Experimentally, Al0.5In0.5N (alloy, wurtzite, P63mc) has an optical gap of 2.56 eV (film, sputtered on sapphire, degenerate n-type 10^20-10^21 cm-3, Burstein-Moss shifted). HSE03 gives orthorhombic InAlN2 [No. 26] (ε_biax = -2.4% in the (010) plane) a calculated smallest direct gap of 2.377 eV.

HSE12+SOC gives orthorhombic Cu2CdSnS2Se2 [No. 42] a calculated smallest direct gap of 1.148 eV.

HSE06 gives trigonal RbCaSbBr6 [No. 149] a calculated smallest direct gap of 3.868 eV.

WC gives rhombohedral Ba2AuP [No. 166] a calculated smallest direct gap of 0.632 eV.

HISS predicts that monoclinic ScInAl2N4 [No. 12] has a calculated smallest direct gap of 3.923 eV, a shear modulus (Hill average) of 163.7 GPa, a Young's modulus (Hill average) of 403.3 GPa, a Poisson's ratio (Hill average) of 0.232, a longitudinal speed of sound in a polycrystal of 9.106 km/s and a transverse speed of sound in a polycrystal of 5.378 km/s.

r2SCAN+rVV10 gives monoclinic InBiO4 [No. 15] (remark: doubtful: the gap is so narrow that the bands may be crossed or inverted) a calculated smallest direct gap of 0.138 eV.

HSE06 predicts that inverse perovskite Ca3SnO (ε_biax = +2.25% in the (110) plane) has a calculated smallest direct gap of 0.359 eV, an energy relative to the unstrained cell of 9.768 meV/atom and a mean in-plane stress, positive in tension of 2.967 GPa.

PBEsol predicts that tetragonal CaSnTe2 [No. 123] (ε_biax = -1.5% in the (001) plane) (remark: doubtful: the gap is so narrow that the bands may be crossed or inverted) has a calculated smallest direct gap of 0.079 eV.